Crystal; Case; Theory; Remark; QCC C_Q for Zn-67 [MHz]
non-crystalline InGaZnO4 formed by cooling at 270 kelvin per picosecond; "Zn atom (bonded to 4 O; 4.00 Å from the defect) at an O vacancy holding two H (charge 0; as two H on metals; the missing O was bonded to 1 In, 1 Ga and 2 Zn; nearest metals Ga at 1.8 Å, Zn at 2.0 Å, In at 2.2 Å, Zn at 2.3 Å and In at 3.6 Å)"; HSE06 on r2SCAN geometries; "such values missed their lab check; a learned potential made the glass"; 21.1